Computed values

PBEsol on r2SCAN geometries gives a substitutional ruthenium impurity at the nitrogen site ($\mathrm{Ru_{N}}$) in tungsten mononitride (WN) in Pm$\bar{3}$m (remark: not checked against measurements) a solution energy (against bulk Ru and N2) of 2.84 eV.
rev-vdW-DF2 predicts that SiFCH$_3$* → CH$_3$* + SiF* on W(110) (remark: this method missed its lab check) has an activation barrier from the adsorbed reactant of 0.34 eV.
ωB97X-D3(BJ) predicts that gaseous Cl2O⁻ (doublet, much stretched, anion of: dichlorine monoxide) has a Hirshfeld charge on the O atom of -0.27 e, a least positive Hirshfeld charge on one Cl atom of -0.58 e, a most positive Hirshfeld charge on one Cl atom of -0.14 e, a Hirshfeld spin population on the O atom of 0.53, a lowest Hirshfeld spin population on one Cl atom of 0.08 and a highest Hirshfeld spin population on one Cl atom of 0.40.
rev-vdW-DF2 predicts that the reaction Ni(tmeda)Cl2* → Ni(CH3N(CH3)CH2CHN(CH3)CH3)Cl2* + H* on Si-terminated NiSi2(111) (tmeda: tetramethylethylenediamine) (remark: this method missed its lab check; a much lower path may exist; it probably has a faster way to split) has an activation barrier from the adsorbed reactant of 2.66 eV and an energy of the transition state relative to the gas-phase reactant of 1.07 eV.
RPBE on rescaled rev-vdW-DF2 geometries gives the Si-terminated NbSi$_2$(10$\bar{1}$2) surface with one Si atom at 4.1 Å depth replaced by Cl (remark: the same calculation in rev-vdW-DF2 missed its lab check on pure metals) a substitution energy (Cl taken from gaseous HCl minus ½ H2, Si returned to solid Si) of 3.44 eV.
ωB97M-V//ωB97X-D3(BJ) gives the gas-phase dissociative ionization e⁻ + SiMe3(NMe2) → SiMe2(NMe2)⁺ + CH3 + 2 e⁻ (remark: not checked against measurements) a thermochemical threshold energy at 0 K of 9.25 eV.
optB88-vdW//r2SCAN+rVV10 gives MoO2Cl2 adsorbed on a full inhibitor layer of butyl(dimethylamino)dimethylsilane (bound by SiMe2(nBu)(NMe2) + H* → SiC6H15* + C2H7N; 2.1 per nm²) on amorphous SiO$_2$ surface bearing 4.1 OH groups per nm² (1.45 nm² cell) (remark: not checked against measurements; one patch of a glass that a learned potential made; the slab has a lower form) a molecular adsorption energy (negative if bound) of -0.68 eV.
ωB97M-V/SMD//B3LYP-D4 gives the fifth transition state in the aqueous cleavage of the Si-N bond of Si(NHSiH3)(NH2)2-NH2 (a cluster model of silicon nitride) by H3PO4 (3 further explicit waters, etchant at 1 mol/L, associative path; at this point: Si-N breaks) a Si-N Wiberg bond order (bond to the leaving group) of 0.07, an intrinsic atomic orbital charge on the central Si of 1.80 e and an intrinsic atomic orbital charge on the leaving N of -0.86 e.
PBE0-D3(BJ)//ωB97X-D3(BJ) gives dissociative ionization of gaseous WF$_4$Cl into WF$_3$Cl + F⁺ + 2 e⁻ by electron impact (remark: not checked against measurements; a ground state's spin is unsure) a thermochemical threshold energy at 0 K of 22.31 eV.
HSE06-D3(BJ)//r2SCAN+rVV10 predicts that the etch step (*N)2SiF2 + HF(g) + H2O(g) → (*N)SiF3 + *NH + H2O(g) (HF breaking the Si-N back bond, with H2O as the proton's relay; once the site has reacted with 1 HF) on Si$_3$N$_4$ (amorphous, surface NH$_2$: 4.3 nm⁻², surface NH: 4.3 nm⁻²) (at the Si that starts bonded to F at 1.59, F at 1.61, N at 1.73 and N at 1.75 Å, whose 1.73 Å bond breaks, 1.16 nm² cell) (remark: not checked against measurements; one patch of a glass that a learned potential made; one site of one small amorphous model; the surface is metastable, as it has a lower form) has a co-adsorption energy of both molecules before reaction (negative if bound) of -1.06 eV and a reaction energy (from the separated reactants to the separated products, at the best site found) of -1.26 eV.
PBE0-D3(BJ) on r2SCAN+rVV10 geometries gives the reaction Si-O + HBr → Si-Br + H-O of one molecule with one Si-O bond in carbon-doped oxide (SiCOH) with one CH3 per Si (amorphous Si$_{22}$C$_{22}$O$_{33}$H$_{66}$ model) (at one 1.64 Å bond picked for a low transition state, with the attacked Si bonded to O at 1.62, O at 1.64, O at 1.65 and C at 1.84 Å, and the leaving O to 2 Si at an angle of 127° to the bond) (remark: the same calculation in r2SCAN+rVV10 missed its lab check on reaction energies; the glass is a bond-switching model) a reaction energy (from the free gas and the empty glass, negative if favourable) of 0.07 eV.
DFT-r2SCAN gives a complex of antisite carbon on the silicon sublattice and a hydrogen interstitial ($\mathrm{C_{Si}}$–$\mathrm{H_{i}}$) in 3C-silicon carbide (in its lowest form at each charge) (remark: not checked against measurements) a transition level above valence band (+1/0) of 1.07 eV, a pressure coefficient of the transition level's height above the valence band (+1/0) of 3 meV/GPa and a pressure coefficient of the transition level's depth below the conduction band (+1/0) of -6 meV/GPa.
PW6B95-D3(BJ)//ωB97X-D3(BJ) gives the gas-phase addition WOF4 + SiH4 → W(SiH3)(OH)F4 (remark: not checked against measurements) an activation enthalpy at 298 K (from separated reactants, singlet path) of 202.9 kJ/mol.
LAK ΔSCF on r2SCAN geometries gives an O atom (neighbours Zn at 1.88 Å (which has 3 O), Zn at 2.09 Å (4 O), In at 2.13 Å (5 O), In at 2.26 Å (6 O); 2.23 Å from the defect) at an O vacancy (charge +2; the missing O was bonded to 1 Ga and 2 Zn; nearest metals Zn at 1.9 Å, Zn at 2.1 Å, Ga at 2.6 Å, Ga at 3.1 Å and Zn at 3.2 Å) in amorphous InGaZnO_x (In/Ga/Zn molar ratio 1/1/2) (remark: not checked against measurements; a learned potential made the glass; without the cell's charged background, about 0.2 eV higher per unit of positive charge) a core-level O 1s binding-energy shift (relative to its element's mean in the defect-free film) of 0.03 eV.
scalar-relativistic r2SCAN predicts that an isolated pair of neutral Al and Ar atoms (lowest electronic state found, the interaction energy over the bare nuclei's repulsion) (remark: not checked against measurements) has a screening function (0.125 Å apart) of 0.434, a screening function (0.15 Å apart) of 0.381, a screening function (0.2 Å apart) of 0.294, a screening function (0.25 Å apart) of 0.231, a screening function (0.3 Å apart) of 0.188 and a screening function (0.35 Å apart) of 0.158.
DFT-PBEsol gives S on the Si site at the coincidence interface between tetragonal WSi$_2$(110) and Ta-terminated TaN(0001) in the WC structure (one solute atom per 0.71 nm², matched at 4:9 surface cells, rotated by 0.2°, TaN strained by 3.1% and 2.3%) (remark: not checked against measurements; an idealized interface, with no sites tried inside the TaN) a segregation energy from a substitutional site in bulk WSi2 (negative if bound) (most stable site) of -1.22 eV.
r2SCAN+SOC + Boltzmann transport with a constant relaxation time predicts that NbRuP in Pnma (r2SCAN structure, axes b < a < c) (remark: the same calculation in r2SCAN missed its lab check on Hall coefficients for a constant mean free path; so anisotropic that a polycrystal's value can lie far from the mean) has an ordinary weak-field Hall coefficient at 295 K (negative if electron-like) (field along a) of 1.54 ×10⁻¹⁰ m³/C, an ordinary weak-field Hall coefficient at 295 K (negative if electron-like) (field along b) of -12.0 ×10⁻¹⁰ m³/C, an ordinary weak-field Hall coefficient at 295 K (negative if electron-like) (field along c) of -13.1 ×10⁻¹⁰ m³/C and an ordinary weak-field Hall coefficient at 295 K (negative if electron-like) (averaged over directions) of -7.84 ×10⁻¹⁰ m³/C.
transition-state theory on HSE06-D3(BJ)//r2SCAN+rVV10 with a ωB97M-V cluster correction predicts that the etch step (*Ge)(*GeCl)(*Si)SiCl + Cl2(g) → (*Ge)(*Si)SiCl2 + *GeCl2 (Cl2 breaking the Si-Ge dimer bond) on Si$_{0.5}$Ge$_{0.5}$(100)-(2×1) surface, each dimer atom capped by one Cl (1.22 nm² cell) (remark: r2SCAN+rVV10 missed its lab check on barriers; a lower path may exist; one random arrangement of the alloy) has a log10 of the rate of crossing the barrier in s⁻¹ (from the gas at 1 Torr, per free site, 25 °C) of -27.0, a log10 of the rate of crossing the barrier in s⁻¹ (from the gas at 1 Torr, per free site, 250 °C) of -14.5, a log10 of the rate of crossing the barrier in s⁻¹ (from the gas at 1 Torr, per free site, 600 °C) of -7.7, a log10 of the rate constant of crossing the barrier in s⁻¹ (from the adsorbed state, 25 °C) of -19.9 and a log10 of the rate constant of crossing the barrier in s⁻¹ (from the adsorbed state, 250 °C) of -6.5.
ωB97M-V//ωB97X-D3(BJ) predicts that the gas-phase ion-pair formation e⁻ + PMe2(NEt2) → PMe2⁻ + NEt2⁺ (rearranged) + e⁻ (remark: not checked against measurements) has a thermochemical threshold energy at 0 K of 7.44 eV.
HSE06 on r2SCAN geometries predicts that a Zn atom (bonded to 5 O; 3.92 Å from the defect) at an O vacancy holding one H (charge +1; as H on metal; the missing O was bonded to 2 In and 2 Zn; nearest metals In at 2.1 Å, In at 2.3 Å, Zn at 2.5 Å, Zn at 3.1 Å and In at 3.7 Å) in amorphous InGaZnO_x (In/Ga/Zn molar ratio 2/1/2) (remark: such values missed their lab check; a learned potential made the glass) has a quadrupole coupling C_Q of ⁶⁷Zn of 25.9 MHz.
PBE0-D3(BJ) gives gaseous Hf(CH2Ph)(NMe2)3 a dipole moment of 2.14 D, a HOMO energy of -5.60 eV, a calculated HOMO-LUMO gap of 5.27 eV, a zero-point energy of 949.1 kJ/mol, a standard entropy at 298 K of 655 J/(mol K) and a harmonic wavenumber of the strongest infrared band of 2974 cm-1.
DFT-HSE06 predicts that O vacancy near the amorphous SiO$_2$/amorphous InGaZnO$_4$ interface (1.2 Å into the amorphous InGaZnO4 from interface 2, at a site bonded to 3 In, Fermi level at the VBM of amorphous InGaZnO4, against O2 molecules) (remark: one site in one model; an unsure charge correction; not checked against measurements) has a formation energy (charge -1) of 6.79 eV.
RPBE//rev-vdW-DF2 gives RuCp2 adsorbed on Ru(0001) precovered with 1.3 (Cp) per nm² (1.59 nm² cell) (remark: the same calculation in rev-vdW-DF2 missed its lab check on clean surfaces) an adsorption energy (negative if bound) of 0.32 eV.
rev-vdW-DF2 gives OH* on Al/Co-terminated CoAl(110) (0.91 nm² cell) (remark: the surface itself rearranges; at best metastable in rev-vdW-DF2) a work function (15.4 per nm²) of 3.00 eV and a mean Bader charge per adsorbate (15.4 per nm²) of -0.83 e.
r2SCAN+rVV10 gives Ga,Ta co-doped antipolar orthorhombic Pbca Hf$_{0.5}$Zr$_{0.5}$O$_2$ with 12.5% Ga and 12.5% Ta on the cation sites (stress-free, one quasi-random Hf12Zr12Ga4Ta4O64 cell) (remark: not checked against measurements) a calculated band gap (counting any defect levels) of 4.02 eV.
binary-encounter-Bethe (BEB) theory on Hartree-Fock orbitals with an ωB97M-V threshold predicts that gaseous Si(vinyl)F (name: fluoro(vinyl)silicon) (remark: not checked against measurements) has an electron-impact ionization rate coefficient (Maxwellian electrons, kT = 2 eV) of 3.5e-16 m³/s, an electron-impact ionization rate coefficient (Maxwellian electrons, kT = 3 eV) of 2.4e-15 m³/s, an electron-impact ionization rate coefficient (Maxwellian electrons, kT = 5 eV) of 1.3e-14 m³/s and an electron-impact ionization rate coefficient (Maxwellian electrons, kT = 10 eV) of 6.3e-14 m³/s.
r2SCAN-D4//ωB97X-D3(BJ) predicts that the gas-phase abstraction SiCl4 + CH3 → SiCl3 + CH3Cl (remark: the same calculation in ωB97M-V missed its lab check on activation energies) has an activation enthalpy at 298 K (from separated reactants, doublet path) of 111.6 kJ/mol.
rev-vdW-DF2 predicts that the reaction CoCp(CO)2(g) + 6 SiH2Cl2(g) → CoSi2(s) + 4 SiHCl3(g) + 5/2 C2H2(g) + 2 CO(g) + 4 H2(g) (remark: this method missed its lab check, putting depositions too far uphill) has an electronic reaction energy of 5.08 eV, a reaction free energy with each gas at 1 bar (200 °C) of 1.31 eV, a reaction free energy with each gas at 1 bar (300 °C) of 0.62 eV and a reaction free energy with each gas at 1 bar (400 °C) of -0.08 eV.
DFT-r2SCAN gives the nitrogen-on-oxygen substitutional defect in InGaZnO$_4$ (amorphous, 3 K/ps cooling) (at an O site originally bonded to Ga at 1.88 Å, Zn at 2.02 Å, Zn at 2.10 Å, In at 2.29 Å) (remark: a learned potential made the glass; not checked against measurements, and a related check on crystals missed; one site in one model) a reaction energy of filling the O vacancy (negative if favourable) (from ½N2, charge 0 when empty and -1 when filled, Fermi level at the conduction band minimum) of 0.00 eV and a reaction energy of filling the O vacancy (negative if favourable) (from ½N2, charge +2 when empty and -1 when filled, Fermi level at the conduction band minimum) of 0.70 eV.
RPBE on rescaled rev-vdW-DF2 geometries gives stepped Ir(211) with one Ir atom at a depth of 0.7 Å replaced by F (F relaxes off the site) (remark: the same calculation in rev-vdW-DF2 missed its lab check on pure metals; metastable, as the impurity lies lower away from the site) a substitution energy (F taken from gaseous HF minus ½ H2, Ir returned to solid Ir) of 2.00 eV and a segregation energy (from the like site 4.6 Å deep, negative if this site is favored) of -2.66 eV.
transition-state theory on PBE0-D3(BJ) with Lindemann falloff gives the gas-phase reaction SiI3OCH3 → SiIOCH3 + I2 (remark: the same calculation in ωB97M-V missed its lab check on main-group rates; the saddle lies below the separated products) a log10 of the rate constant in s⁻¹ (300 °C, in 100 Pa of N2) of -12.2.
DFT-HSE06 predicts that an O vacancy with added H near the interface of amorphous HfO2 on amorphous InGaZn4O7 (0.6 Å into the amorphous InGaZn4O7 from interface 1) (remark: one site in one model; shallow levels aren't counted; the passivant doesn't stay bonded at the defect; a nearby site is lower; a lower state of another sort isn't counted; includes a wider rearrangement of the stack; its depth differs with its charge) has a stable charge across the gap of amorphous InGaZn4O7 of 3 e.